First-principles data

## TbCu(SO4)(OH)3 in Pnma
r²SCAN+U results
other spins edge below the valence band top: 0.52 eV
other spins edge above the conduction band bottom: 2.36 eV

## Ba2Ni3Al9 in C2/c, #15
DFT (r2SCAN) results
resistivity times mean free path along worst axis: 71.8 ×10⁻¹⁶ Ω m²

## K3UNb2O9 in P-3m1
r²SCAN+U results
site moments (U): 0.90 μB

## MgTiF6 in R-3, #148
DFT (r2SCAN) results
bulk modulus: 17 GPa